Calculated properties

Ag-substituted Ti5Si3(0001) (one Si replaced in the terminating Si/Ti plane), Ag moves off-site on relaxation | rev-vdW-DF2 | vertical position of Ag above the clean surface's outermost atoms: 0.78 Å | distance of Ag from the ideal lattice position: 0.82 Å | distance from the silver atom to its nearest titanium neighbor: 2.78 Å | atoms-in-molecules (AIM) charge of silver: -0.72 e | maximal displacement magnitude among host atoms: 0.45 Å
single Ag_Si substitution 0.6 Å below the Si-terminated (10-11) surface of hexagonal MoSi2 | rev-vdW-DF2 | vertical position of Ag above the clean surface's outermost atoms: -0.06 Å | distance of Ag from the ideal lattice position: 0.52 Å | distance from the silver atom to its nearest silicon neighbor: 2.56 Å | distance from the silver atom to its nearest molybdenum neighbor: 2.83 Å | atoms-in-molecules (AIM) charge of silver: -0.15 e | maximal displacement magnitude among host atoms: 0.15 Å